Simulation summary

Crystal & Case & Method & Remark & Result \\
\hline
the gas-phase reaction HfEt(NMe2)3 → HfH(NMe2)3 + C2H4 & - & transition-state theory on CCSD(T)//PBE0-D3(BJ) & not checked against measurements & lg(k∞/s⁻¹) at T = 200 °C -3.9; lg(k∞/s⁻¹) at T = 300 °C -1.0; lg(k∞/s⁻¹) at T = 400 °C 1.1 \\
2×1-reconstructed Si(100) slab with both atoms of every dimer singly Cl-terminated & C atom (in C4H10AlO; bonded to H, O and 2 C) of reacted AlMe2(OiPr) (split into C4H10AlClO (with Cl from the slab, with no bond to the surface) and CH3 (on Si)), coverage 0.85 per nm² & r2SCAN on r2SCAN+rVV10 geometries & other products may be lower & Bader charge on C in the ground state 0.55 e; Bader charge on C in the core-hole state, including the charge of the hole -0.55 e; screening electrons gained by the adsorbate with the core hole (Bader count, which overstates charge transfer) 0.10 \\